First-principles data

[a mean-field microkinetic model on optB88-vdW//rev-vdW-DF2 (worse than guessing on published processes)] thermal ALD of NiSi on Ni/Si-terminated NiSi(111) from Ni(CO)4, then SiH4, doses: 10 Pa for 2 s then 100 Pa for 10 s, with 5 s purges (remark: this model missed its lab check; growth from the precursor alone may be false; the model has no sink for the precursor's carbon, so any that stays limits growth; unlimited, CVD-like growth from an endless supply of gas, off the film's composition, with solid C favoured; the amount may depend on the film's assumed reach): net Ni growth per cycle at 300 °C = 61 atoms/nm², net Si growth per cycle at 300 °C = 120 atoms/nm², net Ni growth per cycle at 400 °C = 91 atoms/nm², net Si growth per cycle at 400 °C = 180 atoms/nm²
[a mean-field microkinetic model on r2SCAN+rVV10//rev-vdW-DF2 (worse than guessing on published processes)] thermal ALD of NiSi2 on Si-terminated NiSi2(111) from Ni(PF3)4, then SiCl4, then H2, doses: 10 Pa for 2 s then 100 Pa for 10 s then 100 Pa for 10 s, with 5 s purges (remark: this model missed its lab check; no growth of NiSi2; that may be false, as this functional puts deposition too far uphill; not yet steady): net Ni growth per cycle at 400 °C = 0.00 atoms/nm², net Si growth per cycle at 400 °C = 0.00 atoms/nm²
[a mean-field microkinetic model on rev-vdW-DF2 (worse than guessing on published processes)] thermal ALD of Ni2Si on Ni-terminated δ-Ni2Si(100) (axes b < a < c) from Ni(CH2CHCH2)2, then SiH4, then H2, doses: 10 Pa for 2 s then 100 Pa for 10 s then 100 Pa for 10 s, with 5 s purges (remark: this model missed its lab check; growth from the precursor alone may be false; the precursor already loosens a ligand as it lands; the model has no sink for the precursor's carbon, so any that stays limits growth; saturation is unsure, as dense layers rebuild the surface; unlimited, CVD-like growth from an endless supply of gas, off the film's composition, with solid C favoured): net Ni growth per cycle at 400 °C = 95000 atoms/nm², net Si growth per cycle at 400 °C = 190000 atoms/nm²